Simulation summary

| compound | symmetry | system | theory | remark | result |
|---|---|---|---|---|---|
| C2H9N4O4As | Cc, monoclinic | P = 1 GPa | HSE06+BSE | - | exciton binding energy (lowest direct state) 2.413 eV; energy of the lowest optically active exciton 4.931 eV; 589 nm refractive index with excitonic contributions included 1.787 |
| MgHg3Se4 | Amm2, orthorhombic | - | r2SCAN | - | average volume per atom 28.8 Å3/atom |
| BiVCl6 | R-3 | +2% uniaxial strain along [0001] | HSE06 | doubtful | computed band gap 2.55 eV |
| MgSc4Al5 | P4/mmm, tetragonal | - | PBEsol | - | density of states N(E) averaged over approximately E_F ± 0.2 eV 0.573 states/eV per atom |
| In2Ga4Te3S3 | Cm | +2.25% shear strain between [010] and [001] | optB88-vdW | - | strain energy 0.400 meV/atom; τ_shear 0.202 GPa |
| zinc gallate spinel | - | ε_[001] = +1.6%, uniaxial | LDA | doubtful | hole effective mass (harmonic mean over directions) 1.614 m0 |
| Ni2In | P-3m1, trigonal | - | RPA@r2SCAN | - | relative total energy (P63/mmc phase taken as zero) -19.86 meV/atom |
| USn | P6_3/mmc, hexagonal | - | PBEsol+SOC | - | density of states N(E) averaged over approximately E_F ± 0.2 eV 2.465 states/eV per atom; maximum site-projected spin moment 2.241 μ_B; largest magnitude of the atomic orbital moment μ_L 1.281 μ_B; relative total energy (P4/mmm phase taken as zero) 403.2 meV/atom |
| LiBi4Ta3O14 | C2/c, monoclinic | - | PBEsol | - | v_t (polycrystal) 2.789 km/s; Debye temperature from elastic wave velocities 388.8 K |
| C6H18BGaO | P2_1/c, monoclinic | P = 1 GPa | revPBE0 | - | computed band gap 7.94 eV |
| Ba3In2As2P2 | Cm, monoclinic | (001) in-plane biaxial strain of +1.5%, no out-of-plane cell relaxation | evGW@r2SCAN | - | computed band gap 0.85 eV |
| HfTiZr2O2 | P1, triclinic | P = 6 GPa | r2SCAN | - | longest Zr–X distance (X = first-shell neighbor) 2.350 angstrom; volume change -3.132 % |
| NbW2AlC2 | P6_3/mmc, hexagonal | same cell size and shape as ZrW2AlC2 | HSE06 | doubtful: the average over energy may be far from the value at the Fermi level itself, and can even change the other way | density of states N(E) averaged over approximately E_F ± 0.4 eV 0.425 states/eV per atom |
| In3AsSb2 | P-3m1, trigonal | P3m1 ordered phase, 17% dissimilar pairs | PBEsol+D3(BJ) | doubtful: it includes the strain energy of another functional's geometry | energy measured from that of the P-3m1 ordering with an unlike-pair fraction of 33% 0.694 meV/atom |
| MoTiTe4 | P2/m, monoclinic | - | r2SCAN+rVV10 | - | computed band gap 0.00 eV |
| CdHg3S4 | I-42m, tetragonal | - | HSE06 | - | computed E_g^dir 0.806 eV |